{"compound": "Cu2ZnSiS4", "space_group": "Pc", "system": "Sb substituting for Si, 1 in 4", "method": "r²SCAN+D3(BJ)", "remark": "doubtful: it includes the strain energy of another functional's geometry", "substitution energy [eV]": 2.74}
{"compound": "K2MgZrSe3S", "space_group": "Pm, monoclinic", "method": "HSE06", "computed band gap [eV]": 1.78}